4H-SiC in P63mc, S on C's site next to a vacancy of C, on the hexagonal site of C and the quasi-cubic site of C, net spin 1 μB at charge +3 and 0 μB at charge +2 / DD-r²SCAN (remark: the pair isn't bound at some charges; such values missed their lab check) / vertical emission energy for radiative capture of an electron by the defect in charge state +3: 2.13 eV / vertical photoionization energy for electron emission from charge state +2: 3.32 eV / vertical emission energy for recombination of a valence band hole with the defect in charge state +2: 0.18 eV / E_opt (vertical), hole photoionization to the valence band from charge +3: 1.37 eV
cubic yttria, tin atom occupying an yttrium lattice site (Sn_Y), on Y bonded to 6 O at 2.28 Å on average, magnetization 0 μB per cell at charge -1 and 1 μB per cell at charge -2 / DD-r²SCAN (remark: one charge is never the lowest (negative U); the host also self-traps holes; such values missed their lab check) / vertical emission energy for recombination of a valence band hole with the defect in charge state -2: 4.50 eV
baddeleyite-type hafnia, silicon–vacancy defect pair (Si_Hf–Va_O), O site, CN = 3 (Hf), d_avg = 2.08 Å, M = 1 μB (q = +1), 0 μB (q = 0), metastable at q = 0 / HISS (remark: one charge is never the lowest (negative U); the host also self-traps holes; such values missed their lab check) / vertical emission energy for recombination of a valence band hole with the defect in charge state 0: 3.96 eV / E_opt (vertical), hole photoionization to the valence band from charge +1: 6.44 eV
Si (silicon), germanium–fluorine defect pair (Ge_Si–F_i), total magnetic moment 1 μB for q = 0 and 0 μB for q = -1, metastable configuration at q = 0 / HISS (remark: one charge is never the lowest (negative U); the pair isn't bound at some charges; such values missed their lab check) / vertical emission energy for radiative capture of an electron by the defect in charge state 0: 0.88 eV / E_opt (vertical), hole photoionization to the valence band from charge 0: 0.54 eV